First-principles data

α-cristobalite SiO2(101) with 4.9 single silanols per nm², reaction O-H* + SiPh(OMe)3 → O-SiPh(OMe)2* + MeOH (first ligand exchange), 1.63 nm² cell
functional: r²SCAN+rVV10
Bader charge of the reacting Si atom at the transition state: 3.24 e